Computed values

Within HSE06 on r2SCAN geometries, ZnO in P63mc (wurtzite, equibiaxial tensile strain in the (0001) plane, out-of-plane stress relaxed) (remark: not checked against measurements) is found to have a theoretical biaxial strength estimated at the peak-stress strain from r2SCAN of 11.4 GPa. Within RPBE, Al3Sc in Pm-3m (L12, balanced biaxial stretching of the (100) plane (equal strains), normal direction free to relax) (remark: not checked against measurements; in r2SCAN an instability sets in before the peak) is found to have an ideal biaxial strength (first maximum of the true stress) of 10.2 GPa and a biaxial engineering strain at peak stress of 10 %. Within RPBE, CoAl in Pm-3m (in biaxial tension in (100), equal strains in the plane, free along its normal) (remark: not checked against measurements; in r2SCAN an instability sets in before the peak) is found to have an ideal biaxial strength (first maximum of the true stress) of 28.3 GPa and a biaxial engineering strain at peak stress of 22 %. InAs in F-43m ((100) biaxial tension, equal in-plane strains, zero out-of-plane normal stress) was studied in HSE06 on r2SCAN geometries (remark: not checked against measurements), where its theoretical biaxial strength estimated at the peak-stress strain from r2SCAN equals 9.08 GPa.